Calculated properties

Task: estimate the DFT (r2SCAN) result for Ag segregated to the Σ3 (112)[1-10] coherent twin STGB in body-centred cubic W (W-site substitution, solute areal density 2.71 nm⁻²).
Answer: minimum Ag-W distance 2.72 Å, Bader partial charge on the Ag solute -0.53 e and expansion normal to the boundary relative to the clean boundary 0.01 Å